formula  symmetry  system  method  remark  result
CsNaOsO4  I-4  uniaxial [001] strain of +2%, laterally clamped  HSE  -  mean nearest-neighbour distance 2.070 Å; distance from oxygen to the closest atom in its first coordination shell 1.779 Å; maximum first-shell bond length around oxygen 1.779 Å
PbMg4S3Se2  I4mm  in the PbCd4S3Se2 lattice  r²SCAN  -  mean nearest-neighbour distance 2.553 Å; mean distance d_avg of the 6 nearest atoms from the Mg site 2.808 Å
O (oxygen)  C2/m  -  r²SCAN+D3(BJ)  doubtful  mean nearest-neighbour distance 1.222 Å; distance from oxygen to the closest atom in its first coordination shell 1.221 Å; maximum first-shell bond length around oxygen 1.222 Å
Na2LaYS4  P2/m  in the Na2LaYSe4 lattice  HSE  -  mean nearest-neighbour distance 2.911 Å; mean distance d_avg of the 6 nearest atoms from the S site 3.010 Å
Hf4AlC2As  P-6m2  in the Hf4SnC2As lattice  r²SCAN  -  mean nearest-neighbour distance 2.450 Å; mean distance d_avg of the 12 nearest atoms from the Al site 3.202 Å
CaBr2 (calcium dibromide)  R-3m  in the SrBr2 lattice  r²SCAN+rVV10  -  mean nearest-neighbour distance 2.991 Å; mean distance d_avg of the 6 nearest atoms from the Ca site 2.993 Å
ErIrSi3  I4mm  uniaxial [001] strain of +1.6%, laterally clamped  GGA-PBEsol  -  mean nearest-neighbour distance 2.482 Å; distance from iridium to the closest atom in its first coordination shell 2.336 Å; maximum first-shell bond length around iridium 2.354 Å
SnGe3Se3Te  Pm  +2.4% biaxial strain in the (001) plane, other dimensions held  r²SCAN+rVV10  -  mean nearest-neighbour distance 2.621 Å; distance from tin to the closest atom in its first coordination shell 2.762 Å; maximum first-shell bond length around tin 2.919 Å
Hf3Mo4N7  C2/m  in the Hf3V4N7 lattice  r²SCAN  -  mean nearest-neighbour distance 2.116 Å; mean distance d_avg of the 6 nearest atoms from the Mo site 2.190 Å
Nb2VCr  P4/mmm  in the Nb2VMo lattice  GGA-PBEsol  -  mean nearest-neighbour distance 2.725 Å; mean distance d_avg of the 8 nearest atoms from the Cr site 2.713 Å
TaCo  P4/nmm  on the lattice of TaRh  r²SCAN  -  mean nearest-neighbour distance 2.688 Å; mean distance d_avg of the 14 nearest atoms from the Co site 2.909 Å
ordered Zr0.75Ti0.25Se  Fdd2  (100) plane strained biaxially by -2.4%, remaining dimensions unchanged  r²SCAN  -  mean nearest-neighbour distance 2.650 Å; distance from selenium to the closest atom in its first coordination shell 2.634 Å; maximum first-shell bond length around selenium 2.731 Å
ordered CdS0.5Se0.5  R-3m  applied [1-100]–[11-20] shear of +3%  r²SCAN  -  mean nearest-neighbour distance 2.745 Å; distance from selenium to the closest atom in its first coordination shell 2.803 Å; maximum first-shell bond length around selenium 2.842 Å
InSbSnTe4  -  two-dimensional crystal  GGA-PBEsol  -  mean nearest-neighbour distance 3.003 Å; thickness excluding van der Waals radii 10.75 Å; unit cell dimension a 4.293 Å; mean distance d_avg of the 6 nearest atoms from the Sn site 3.104 Å
TaZr2C  Cmmm  in the TaTi2C lattice  GGA-PBEsol  -  mean nearest-neighbour distance 2.156 Å; mean distance d_avg of the 2 nearest atoms from the Zr site 2.137 Å
Cu5Ag5Sn2  Pmmm  in the Ag5Pd5Sn2 lattice  r²SCAN  -  mean nearest-neighbour distance 2.762 Å; mean distance d_avg of the 12 nearest atoms from the Cu site 2.802 Å